Calculated properties

According to RPBE, B at an interstitial site in the Σ3(111)[1-10] symmetric tilt grain boundary of bcc Mo (one boron atom for every 0.17 nm² of grain boundary, elongated normal to it at 0 K with transverse dimensions constrained, 30-site bicrystal of least width 4.5 Å, boundaries separated by 14 Å, strain based on the clean bicrystal's length, positive values tensile) has a normal stress at 0% strain of -8.4 GPa, a normal stress at 3% strain of 3.1 GPa, a normal stress at 6% strain of 12.3 GPa, a normal stress at 9% strain of 19.5 GPa, a normal stress at 12% strain of 24.7 GPa and a normal stress at 15% strain of 28.4 GPa.
At the PBEsol level, the interstitially B-doped Σ9 (114)[1-10] symmetric tilt GB of bcc W (one boron atom for every 0.21 nm² of grain boundary, elongated normal to it at 0 K with transverse dimensions constrained, 34-site bicrystal of least width 4.5 Å, boundaries separated by 13 Å, strain based on the clean bicrystal's length, positive values tensile) shows a normal stress at 0% strain of -5.0 GPa, a normal stress at 3% strain of 9.3 GPa, a normal stress at 6% strain of 21.0 GPa, a normal stress at 9% strain of 30.2 GPa, a normal stress at 12% strain of 37.0 GPa and a normal stress at 15% strain of 41.7 GPa.